Computed values

Crystal, Space group, Case, Functional, Remark, Result
Ni2ZnGa, -, "(110)-cut slab, t ≈ 8 Å, outermost Ga atoms replaced with In", DFT (PBE), -, average DOS within approximately ±0.2 eV of the Fermi level 0.549 states/eV per atom
CdHg2STe2(11-20), No. 156, d_slab = 9.1 Å, DFT (PBE), -, γ_surf 0.10 J/m^2
FeB-type HfSi, Pnma, "(100) surface, 6.9 Å film", DFT (PBE), -, electron work function 2.90 eV
Ge3Si5, No. 160, "P incorporated on the Si sublattice (site 1 of 5), 1 out of 20", DFT (PBEsol), -, lattice parameter a 3.912 Å; unit-cell edge length c 37.96 Å; average bond length at the dopant site (4 nearest neighbors) 2.362 Å; relative variation of the volume per atom -0.691 %
CsCl-type MnPd(110), -, d_slab = 13.0 Å, DFT (PBEsol), not the ground state, average DOS within approximately ±0.2 eV of the Fermi level 0.503 states/eV per atom; spin polarization near the Fermi level -36.12 %
ZrTiH2, No. 115, "neutral vacancy on the Zr sublattice, 32-site supercell", DFT (PBE), -, average DOS within approximately ±0.4 eV of the Fermi level 0.663 states/eV per atom
LaYCo2O6, No. 155, -, DFT-LDA, -, mean atomic volume 10.1 Å³/atom
HfGeSi4N8, No. 6, -, GFN1-xTB (tight binding), doubtful, electron effective mass m* 7.44 m_e